We ran DFT-HSE06 on the (10-10) face of Pd2ZrSb (P63/mmc) (thickness t = 7.7 Å) and found that its work function is 3.81 eV.

We ran DFT-HSE06 on Ta4Pb3CdO14 (R-3m) and found that its density is 9.283 g/cm³, its mean distance to the nearest neighbour is 2.054 Å, its lattice constant a is 7.541 Å, its lattice constant c is 18.33 Å, its mean distance from Pb to its 2 nearest neighbours is 2.392 Å and its mean distance from Cd to its 2 nearest neighbours is 2.064 Å.

We ran evGW0@r²SCAN on the (100) surface of GeO2 (Pnma) (7.2 Å film) and found that its calculated smallest direct gap is 6.076 eV. When bulk GeO2 (rutile, P42/mnm) is measured, the band gap is 4.68 eV.

We ran r²SCAN+SOC on a neutral V_Ba center in Ga5InSr3Ba2 (P-6m2) (33-atom cell, μi = μi(pure element)) (remark: doubtful: it includes the strain energy of another functional's geometry) and found that its defect formation energy is 1.32 eV.

We ran DFT-r2SCAN on a Cd_Cu center in FeInCu2Se4 (I-42m) (site fraction 1/8) and found that its density of states within about 0.4 eV of the Fermi level is 0.344 states/eV per atom, its spin polarisation near the Fermi level is -20.13 %, its net spin moment of the cell is 17.53 μB and its largest spin moment on one atom is 3.548 μB.

When a Li_Ge center in TaGe2 (P3212) (site fraction 1/18) is calculated with DFT-PBEsol, the density of states within about 0.4 eV of the Fermi level is 0.301 states/eV per atom.

We ran DFT-r2SCAN on Sc2AlN3 (C2/m) and found that its energy of formation is -1.85 eV/atom.

We ran HLE16 on the (11-20) face of BiKSe2 (R3m) (thickness t = 8.4 Å) and found that its ionization energy is 5.55 eV.

When the (010) face of Hg2MgSe3 (Imm2) (thickness t = 12.9 Å) is calculated with DFT (LDA) (remark: doubtful: it includes the strain energy of another functional's geometry), the surface energy is 0.29 J/m2.

When a neutral V_O center in ReK3C4N4O2 (P-1) (28-atom cell, μi = μi(pure element)) is calculated with DFT-PBEsol, the defect formation energy is 3.73 eV.

We ran MACE-MPA-0 (machine-learned potential) on a neutral As-on-P antisite (site 3 of 4) in GaAl7P4As4 (P1) (32-atom cell, from the pure elements) and found that its defect formation energy is 0.27 eV.

We ran HSE06+D3 on BiPS (P1) (remark: doubtful: the cells may differ in a second way, such as a distortion that only some of them made, so their differences needn't come from the stated change) and found that its calculated band gap is 0.88 eV.